IGZO in No. 10, substitutional tin on the gallium site neighboring zinc on the gallium site, ordered cation arrangement, most stable geometry at each charge q by HSE (remark: not checked against measurements) -> E(0/+1) - E$_{VBM}$ 0.22 eV, linear pressure coefficient of ε(+1/0) − E$_{VBM}$ -21 meV/GPa, pressure coefficient of the (+1/0) transition level relative to the conduction band, as depth below the CBM 44 meV/GPa